Calculated properties

compound; space group; case; method; electron affinity (EA) [eV]
AgCuS; Cmcm; (100) surface, 3.9 Å film; LDA; 3.36
H2O6P2Zr; P-3m1; atomically thin sheet, 2L; rVV10; 2.33
GeSiN2O; P21; (100) surface, 19.2 Å film; r2SCAN+rVV10; 3.48
PtS; -; (101) slab, approximately 9 Å thick; SCAN; 5.04